Computed values

Hf(SeO₃)₂ (#58) | r²SCAN | magnetization M 0.00 μ_B/atom
ScZrAu₂Si₂ (#187) | r²SCAN | magnetization M 0.00 μ_B/atom
Mg₁₀Si₂Sb₂Te₃ (#5) | PBE | magnetization M 0.00 μ_B/atom
CsAuPb₄ (#140) | r²SCAN | magnetization M 0.00 μ_B/atom
LuAlO₃ (#148) | HSE06 | magnetization M 0.00 μ_B/atom
LaPtIn₂ (#63) | r²SCAN | magnetization M 0.00 μ_B/atom
MgCuAu8 (P4/m) | r²SCAN | magnetization M 0.00 μ_B/atom
MgPd₅P (#123) | r²SCAN | magnetization M 0.00 μ_B/atom
Lu₄O₅S (#15) | r²SCAN | magnetization M 0.00 μ_B/atom
TlLaOSe (#164) | r²SCAN | magnetization M 0.00 μ_B/atom
Ni5Be4B (C2/m) | r²SCAN | magnetization M 0.00 μ_B/atom
Fe₅CoB₂ (#12) | r²SCAN | magnetization M 1.79 μ_B/atom